Simulation summary

According to r2SCAN+rVV10, AgHg2AlS4 (I-42m) has a formation energy of -0.54 eV/atom.

According to DFT (r2SCAN), Zr2P3S (P4mm) has a density of 5.01 g/cm³, an energy above competing phases of 36 meV/atom, a cohesive energy of 5.32 eV/atom and a states at Fermi level of 0.18 per eV per atom.